Calculated properties

Crystal  Symmetry  System  Method  Remark  Result  measured
Cd<sub>2</sub>Hg<sub>4</sub>Se<sub>3</sub>S<sub>3</sub>  P1  -  BLYP+D3  -  calculated E<sub>g</sub> 0.00 eV  -
ordered Sn<sub>2.5</sub>Ge<sub>0.5</sub>N<sub>4</sub>  R-3m  -  DFT (LDA)  -  formation enthalpy -0.26 eV per atom  -
D022 NbAl3  I4/mmm  As substituting for Nb, 1 in 9  DFT (r2SCAN)  -  near-Fermi-level density of states (DOS, window half-width ≈ 0.4 eV) 0.203 states/eV per atom  -
Sr<sub>2</sub>In<sub>3</sub>  C2/m  Ag<sub>In</sub> defect (9-fold site), substituted fraction x = 1/18  DFT (r2SCAN)  -  substitution energy E<sub>sub</sub> 0.46 eV  -
indium(III) antimonide  P3m1  Re<sub>In</sub> defect, substituted fraction x = 1/18  HSE12  doubtful  calculated largest energy gap near the Fermi level 0.571 eV; total spin moment m<sub>s</sub> of the cell 2 μ_B; max. atomic spin moment m<sub>s</sub> 1.685 μ_B  undoped InSb (sphalerite, F-43m): band gap = 0.18 eV (at Γ)
Co2ZrSi2  I4/mmm  Sr substituting for Zr, 1 in 5  DFT (LDA)  doubtful: it includes the strain energy of another functional's geometry  substitution energy E<sub>sub</sub> 2.11 eV  -
Ir<sub>2</sub>CoZn(110)  P4mm  7.6 Å thick layer  HSEsol  -  magnetic moment 0.63 μB per atom  -
RuCu<sub>5</sub>  C2/m  Va<sub>Ru</sub><sup>×</sup> defect, calculated in a cell of 30 atoms  r²SCAN+D3(BJ)  -  near-Fermi-level density of states (DOS, window half-width ≈ 0.4 eV) 0.547 states/eV per atom  -
V2Pd5  C2/c  (110) surface, 8.7 Å film  hybrid DFT (HSE06)  -  magnetic moment 0.69 μB per atom  -
Zr3S2Se3Te  -  neutral Zr vacancy (next to 4 S and 2 Se) in a sheet, 27-atom cell  DFT (PBEsol)  -  calculated largest energy gap near the Fermi level 0.573 eV; calculated E<sub>gap</sub> (HOMO-LUMO) 0.573 eV  -
Zr3Cu4Al2  C2/m  -  hybrid DFT (HSE06)  -  near-Fermi-level density of states (DOS, window half-width ≈ 0.2 eV) 0.493 states/eV per atom  -
Mg8Ga2SnPb  I4/mmm  -  DFT (LDA)  -  formation enthalpy -0.14 eV per atom  -